Calculated properties

Compound	Case	Method	Remark	E_int at R = 0.4 Å [eV]	E_int at R = 0.45 Å [eV]	E_int at R = 0.5 Å [eV]	E_int at R = 0.6 Å [eV]	E_int at R = 0.7 Å [eV]	E_int at R = 0.8 Å [eV]
C–Br pair (neutral atoms, isolated)	lowest-energy state found, with respect to the isolated atoms	scalar-relativistic r²SCAN	not checked against measurements	875.0	629.1	463.2	267.9	165.2	103.7